Simulation summary

Task: estimate the transition-state theory on HSE06-D3(BJ)//r2SCAN+rVV10 result for the reaction O-GeH3* + NH3 → O-GeH2(NH2)* + H2 (co-reactant's ligand exchange; following O-H* + Ge2H6 → O-GeH3* + GeH4; the grafted Ge is bonded to one O of the surface; GeH3 = germyl) on α-cristobalite SiO2(101) with a single-silanol density of 4.9 nm⁻² (in-plane supercell area of 1.63 nm²) (remark: r2SCAN+rVV10 missed its lab check on barriers).
Answer: lg(k/s⁻¹) for passage over the barrier from the adsorbed state at 300 °C -4.8 and lg(k/s⁻¹) for passage over the barrier from the adsorbed state at 400 °C -2.6